Within LDA, P substituting for In in InBi (P4/nmm) (1 in 16) (remark: doubtful: it includes the strain energy of another functional's geometry) is found to have a substitution energy of 0.77 eV.
A Hg_Zn center (next to 1 Rh, 9 Ti and 4 Zn) in Ti3RhZn2 intermetallic (P4mm) (1/8 substitution) was studied in PET-OMat-S (machine-learned potential), where its substitution energy equals 0.41 eV.
Within PBEsol, Pd substituting for Mg in MgO2 (Pa-3) (1 in 16) is found to have a substitution energy of 5.87 eV.
Within r2SCAN, Be substituting for Ga (2-fold site) in FeGa3 (P42/mnm) (1 in 24) (remark: doubtful: it includes the strain energy of another functional's geometry) is found to have a substitution energy of 1.13 eV.
An In_Sn center in stannite-type Cu2HgSe4Sn (1/5 substitution) was studied in SevenNet-l3i5 (machine-learned potential), where its substitution energy equals -0.30 eV.
Within PBEsol, a P_N center (next to 3 Ga and 1 In) in As2Ga3InN2 (R3m) (1/8 substitution) (remark: doubtful) is found to have a substitution energy of -1.17 eV.
A Sn_Pb center in lead sulfide PbS (P6_3/mmc) (1/18 substitution) was studied in MACE-MPA-0 (machine-learned potential), where its substitution energy equals 0.28 eV.
Within WC, a Pb_Zn center in 2H-SeZn (1/18 substitution) (remark: doubtful: it includes the strain energy of another functional's geometry) is found to have a substitution energy of 1.28 eV.